First-principles data

Ni₃AuSn₆ (#166) | DFT-PBEsol | bulk modulus 100 GPa
CoPd2Se4 (C2/m) | DFT-r2SCAN | bulk modulus 99 GPa
Hf₄TaNb₃N₄ (#107) | DFT-PBEsol | bulk modulus 227 GPa
Ga₈Te₃Se₅ (#156) | MACE-MPA-0+D3(BJ) (machine-learned potential) | bulk modulus 34 GPa
Na₄InBr₅ (#87) | DFT-PBEsol | bulk modulus 21 GPa
CaPt3Al2 (P6/mmm) | DFT-PBEsol | bulk modulus 149 GPa
La₂Ir₂Ga₃ (#12) | DFT-PBEsol | bulk modulus 109 GPa
Sn₄RuP₄ (#1) | PET-OMat-S (machine-learned potential) | bulk modulus 78 GPa
Y₂PdGe (#11) | DFT-PBEsol | bulk modulus 88 GPa
Ca₄Bi₂AsPO₁₂ (#8) | MACE-MPA-0+D3(BJ) (machine-learned potential) | bulk modulus 72 GPa
ScBi₃Se₆ (#11) | DFT-r2SCAN | bulk modulus 31 GPa
Ba₂Ag₂Cu₂SeS₃ (#8) | DFT-PBEsol | bulk modulus 58 GPa
RhPt2Sn4 (R-3m) | PET-OMAD-S (machine-learned potential) | bulk modulus 120 GPa
Zr₂Pt₂GeSi (#160) | DFT-HSE06 | bulk modulus 166 GPa
SnO (#31) | rev-vdW-DF2 | bulk modulus 19 GPa [experiment: SnO (P4/nmm): bulk modulus 35 GPa]
KAgRuCl₆ (#149) | MACE-MPA-0 (machine-learned potential) | bulk modulus 12 GPa